First-principles data

With r2SCAN+D3, we obtain for Pb2(VO)3(SeO3)5 (Pnma) a spin moment of V of 0.70 μB.

With DFT-PBEsol, we obtain for karelianite (V2O3) a spin moment of V of 0.81 μB. In the lab, V2O3 (R-3c) shows an ordered moment of 1.2 μB (for V).

Calculations on 1T-VSe2 with r2SCAN+D4 yield a spin moment of V of 1.24 μB.

Calculations on cubic GaV4Se8 with DFT (LDA) yield a spin moment of V of 0.00 μB.

With SCAN, we obtain for Sr2(VO)3(SeO3)5 (Pnma) a spin moment of V of 0.70 μB.

With revTPSS, we obtain for natalyite (NaVSi2O6) a spin moment of V of 1.48 μB.

Calculations on NaV2O5 (Pmmn) with revPBE yield a spin moment of V of 0.33 μB.

Calculations on NaV2O4 (C2/c) with rev-vdW-DF2 yield a spin moment of V of 0.00 μB.

With PBE+U, we obtain for V6O13 (C2/m) a spin moment of V of 0.82 μB and a spin moment of O of 0.19 μB.

With MS2, we obtain for Magnéli phase V4O7 a spin moment of V of 1.38 μB.

With optB86b-vdW, we obtain for cubic VO a spin moment of V of 1.07 μB.

With SCAN, we obtain for A15 V3Sn a spin moment of V of 0.11 μB.